First-principles data

- ditungsten nitride (No. 141): PBEsol on rescaled r²SCAN geometries (remark: not checked against measurements) area-normalised bulk conductance in the ballistic limit ([110] direction, 300 K) 0.907 ×10¹⁵ S/m²
- perovskite SrZrO3 with 1 Mg for Zr and 2 La for Sr in 8 formula units, lowest arrangement found, stress-free, space group P1, pseudocubic axes a ≤ b ≤ c: r²SCAN+rVV10 (remark: not checked against measurements) lattice parameter a 4.081 angstrom, lattice constant b 4.086 angstrom, unit cell parameter c 4.087 angstrom, cell volume per formula unit 68.16 Å^3, mean metal–anion–metal bridging angle between octahedra 153.9 °, max(abs(α − 90°), abs(β − 90°), abs(γ − 90°)) 0.6 °
- mono-F-terminated Si(111), one F per top-layer Si, etch step (*Si)SiF3 + Br(g) → *Si• + SiBrF3(g) (Br• breaking the last Si-Si back bond; once the site has reacted with 2 F2), 1.15 nm² surface cell: transition-state theory on r²SCAN+rVV10 (remark: this method missed its lab check on barriers; an adsorbed atom starts beneath the surface; semilocal DFT tends to lower or remove radicals' barriers) log10 of the surface reaction rate constant in s⁻¹ at 25 °C, from the adsorbed state 7.9
- lithium fluoride (No. 225), under uniaxial tension along [111], all other stress components relaxed: r2SCAN (remark: past the first instability in r2SCAN) transverse strain along [1-10] at 47.5% tensile strain 3.9 %, transverse strain along [1-10] at 50% tensile strain 4.7 %, transverse strain along [1-10] at 52.5% tensile strain 5.3 %, transverse strain along [1-10] at 55% tensile strain 6.0 %, transverse strain along [1-10] at 57.5% tensile strain 6.9 %
- ZrSiO4 glass, one Kr atom, at one cell's bottleneck, in a ring of 1 Zr, 6 Si and 7 O atoms, centred 1.67 Å from the nearest atom of the undisturbed glass, closest contact Kr to O 2.67 Å: PBE0-D3(BJ) on r²SCAN+rVV10 geometries (remark: not checked against measurements; a learned potential made the glass) activation energy for permeation, from the gas phase to the top of the easiest path through the glass 3.13 eV, diffusion barrier (highest point on the lowest-barrier path through the glass, relative to the lowest-energy site) 3.04 eV
- hafnium (No. 194), Si at a substitutional site: r2SCAN (remark: not checked against measurements) E_sol(Si) vs. bulk Si -0.59 eV
- amorphous Ga-Zn oxide (Ga:Zn = 5:1), O atom (bonded to 3 Ga and 1 Zn at 1.92 to 2.25 Å), defect-free, quenched sample 4: r²SCAN with semicore states (remark: such values missed their lab check; a learned potential made the glass) ¹⁷O quadrupolar coupling constant C_Q -2.63 MHz
- NH2 adsorbed on a fluorinated α-Al2O3(0001) surface bearing 5.1 terminal F/nm² and 5.1 bridging F/nm², coverage 0.73 × 10¹⁴ cm⁻², molecular state: RPBE-D3//r²SCAN+rVV10 (remark: not checked against measurements) E_ads (negative for stable adsorption) -1.25 eV
- extra iridium atom in sp² amorphous BN, charge state -1, ground-state site in each structural model, averaged over models: r2SCAN (remark: the glass is a bond-switching model) net Bader charge of Ir -0.20 e, net spin moment 0.0 Bohr magnetons
- loss of one H atom from adsorbed CoH(PF3)3 to the Co(0001) surface, leaving Co(PF3)3* and H*: harmonic transition-state theory on optB88-vdW//rev-vdW-DF2 (remark: the same calculation in rev-vdW-DF2 missed its lab check on barriers; a bond is so stretched that an adsorbate may be little more than its pieces; a ligand is bound by another atom than usual) log10 of the backward rate constant in site⁻¹ s⁻¹ at 300 °C and unit coverages 8.3
- gaseous SnCl2(NH3), name: amminedichlorotin: binary-encounter-Bethe (BEB) theory on G0W0 levels//ωB97X-D3(BJ) (remark: this method missed its lab check) peak electron-impact total ionization cross section (TICS) 15.0 Å²
- reaction Ti(cyclo[CCHCHCHCH])(CH3)2(Cp)* → Ti(CH3)2(Cp)* + cyclo[CCHCHCHCH]* on Si/Ti-terminated Ti5Si3(0001): r²SCAN+rVV10//rev-vdW-DF2 (remark: this method puts whole depositions too far uphill; run without spin, with rev-vdW-DF2's change with spin added; the program warned about an electronic state; an adsorbate's ring lies on the surface, and has nearly left its metal) reaction energy with each species adsorbed separately -1.90 eV